## decomposition of surface-bound W(CH3NCH2) to W* and CH3NCH2* on Si-terminated tetragonal WSi2 (112)
harmonic transition-state theory on rev-vdW-DF2 results
remark: this method missed its lab check on barriers; an earlier saddle may be higher
log10(k_1/s⁻¹), forward step, T = 200 °C: -2.7
log10(k_1/s⁻¹), forward step, T = 300 °C: 0.1
log10(k_1/s⁻¹), forward step, T = 400 °C: 2.0

## HCHO* dissociation to CH2* + O* at the (0001) surface of ruthenium
harmonic transition-state theory on r²SCAN+rVV10//rev-vdW-DF2 results
remark: the same calculation in rev-vdW-DF2 missed its lab check on barriers
log10(k_1/s⁻¹), forward step, T = 200 °C: 4.5
log10(k_1/s⁻¹), forward step, T = 300 °C: 6.0
log10(k_1/s⁻¹), forward step, T = 400 °C: 7.2
common logarithm of the rate constant of the back reaction in s⁻¹ per site, at 300 °C and unit coverages: -6.7
log₁₀ of the surface reaction probability per collision from the gas phase at 300 °C: 0.0

## *CNH2 → *CNH + *H on the Al/Rh-terminated RhAl(110) facet
harmonic transition-state theory on r²SCAN+rVV10//rev-vdW-DF2 results
remark: the same calculation in rev-vdW-DF2 missed its lab check on barriers; a much lower path may exist
log10(k_1/s⁻¹), forward step, T = 200 °C: -0.2
log10(k_1/s⁻¹), forward step, T = 300 °C: 2.1
log10(k_1/s⁻¹), forward step, T = 400 °C: 3.7
common logarithm of the rate constant of the back reaction in s⁻¹ per site, at 300 °C and unit coverages: -2.4

## the reaction SiH2N(C(CH3)(NCH3))(CH3)* → Me-amd* + SiH2* on Ir(111), Me-amd: N,N'-dimethylacetamidinate
harmonic transition-state theory on rev-vdW-DF2 results
remark: this method missed its lab check on barriers
log10(k_1/s⁻¹), forward step, T = 200 °C: 3.7
log10(k_1/s⁻¹), forward step, T = 300 °C: 5.4
log10(k_1/s⁻¹), forward step, T = 400 °C: 6.6
common logarithm of the rate constant of the back reaction in s⁻¹ per site, at 300 °C and unit coverages: 1.7

## CH2CHCC* dissociation to CHCHCC* + H* on Si-terminated PtSi(011) (cell axes ordered b < a < c)
harmonic transition-state theory on rev-vdW-DF2 results
remark: this method missed its lab check on barriers; the surface itself rearranges
log10(k_1/s⁻¹), forward step, T = 200 °C: 3.8
log10(k_1/s⁻¹), forward step, T = 300 °C: 5.5
log10(k_1/s⁻¹), forward step, T = 400 °C: 6.8

## dissociation of adsorbed Al(C2H5)Cl2 into Al(C2H5)Cl* and Cl* on Al-terminated Al3Ta(110)
harmonic transition-state theory on r²SCAN+rVV10//rev-vdW-DF2 results
remark: the same calculation in rev-vdW-DF2 missed its lab check on barriers
log10(k_1/s⁻¹), forward step, T = 200 °C: 7.1
log10(k_1/s⁻¹), forward step, T = 300 °C: 8.2
log10(k_1/s⁻¹), forward step, T = 400 °C: 8.9
common logarithm of the rate constant of the back reaction in s⁻¹ per site, at 300 °C and unit coverages: 12.1
log₁₀ of the surface reaction probability per collision from the gas phase at 300 °C: 0.0

## the reaction CH3C* → CH2C* + H* on W(110)
harmonic transition-state theory on RPBE//rev-vdW-DF2 results
log10(k_1/s⁻¹), forward step, T = 200 °C: 5.5
log10(k_1/s⁻¹), forward step, T = 300 °C: 6.6
log10(k_1/s⁻¹), forward step, T = 400 °C: 7.4
common logarithm of the rate constant of the back reaction in s⁻¹ per site, at 300 °C and unit coverages: 7.7

## reaction Ti(N(CH3)2)2* → Ti(N(CH3)2)* + N(CH3)2* on Si-terminated C54-TiSi2(111)
harmonic transition-state theory on rev-vdW-DF2 results
remark: this method missed its lab check on barriers
log10(k_1/s⁻¹), forward step, T = 200 °C: 11.4
log10(k_1/s⁻¹), forward step, T = 300 °C: 11.8
log10(k_1/s⁻¹), forward step, T = 400 °C: 12.1
common logarithm of the rate constant of the back reaction in s⁻¹ per site, at 300 °C and unit coverages: 10.4